Calculated properties

crystal  system  theory  mean iron–carboxyl oxygen bond length [angstrom]  number of H-bonds donated to outer-shell waters  number of H-bonds accepted by the solute from the outer waters
Fe(C3H2O4)3³⁻ (aq)  octahedral, sextet, ligand bound by 6 carboxyl O; ligand, in any protonation state: malonate  B3LYP-D4/C-PCM with 12 explicit outer waters  2.022  0.00  12